Computed values

gas-phase dissociative ionization e⁻ + ZnMe(OiPr) → ZnMe⁺ + OiPr + 2 e⁻ | r²SCAN-D4//ωB97X-D3(BJ) (remark: not checked against measurements) | thermochemical threshold energy at 0 K 11.09 eV
one excess H2O in molecular or dissociated (2 OH) form in a-InGaZnO (In/Ga/Zn = 5/1/3) | HSE06 (remark: a learned potential made the glass; not checked against measurements, and a related check on crystals missed) | standard deviation over sites beside voids of the energy as two hydroxyls less that as the whole molecule 0.48 eV